{"formula": "As6 Ir7 Mg4", "sg": "Im-3m", "xc": "PBEsol, Reuss's bound at 300 K", "PBEsol Reuss bulk modulus KR at room temperature [GPa]": 166.5}